wurtzite GaN (P6₃mc, No. 186), gallium–nitrogen divacancy, charge +2, spin 1, about Cs symmetry, nucleus: Ga with 4 N at 1.93 to 1.95 Å, 1.93 Å from the atom with the most spin, mean of 2 alike by HSE06 (remark: the isotropic part lacks core polarization) -> isotropic ⁶⁹Ga hyperfine coupling a -49.4 MHz, axial ⁶⁹Ga hyperfine coupling b (A∥ = a + 2b) 0.40 MHz